Calculations on rhombohedral Cl6 Cs1 In1 Li1 Rb1 (R3m) with r2SCAN+D3(BJ) (remark: doubtful: it includes the strain energy of another functional's geometry) yield a formation energy referenced to the R-3m phases of Cs2LiInCl6 and Rb2LiInCl6 of 1.604 meV/atom.
Calculations on rhombohedral Cl12 Cs3 In2 Li2 Rb1 (R3m) with PBEsol+D3(BJ) (remark: doubtful: it includes the strain energy of another functional's geometry) yield a formation energy referenced to the R-3m phases of Cs2LiInCl6 and Rb2LiInCl6 of 0.685 meV/atom.